Formula  Space group  Functional  Remark  E_form [eV/atom]
cesium rubidium telluride (Cs3RbTe2)  No. 115  r²SCAN  -  -1.23
Hg3Ga3TeSe2I3  No. 157  r2SCAN+D3(BJ)  -  -0.50
Ti3HfC3N  No. 38  OFR2  doubtful: it includes the strain energy of another functional's geometry  -1.29
magnesium cadmium zinc telluride (MgCd2Zn2Te5)  No. 160  r²SCAN  -  -0.64
AuCuInGaTe4  I-4  optPBE-vdW  -  -0.23
CdBr3  C2  HSE  -  -0.79
MoSnPt2Se8  P2/m  HSE  doubtful: it includes the strain energy of another functional's geometry  -0.35
defect chalcopyrite MgGa2Se4  -  r²SCAN  -  -0.94
strontium calcium magnesium nitride (SrCa2Mg6N6)  No. 162  DFT-LDA  doubtful: it includes the strain energy of another functional's geometry  -1.07
indium gallium aluminum arsenide (InGa2Al3As6)  No. 156  HSE  -  -0.51
intermetallic HfNb3PtIn  No. 1  BLYP  doubtful: it includes the strain energy of another functional's geometry  -0.19
intermetallic Cs3RbMg4Bi4  No. 107  MACE-MPA-0 (machine-learned potential)  -  -0.47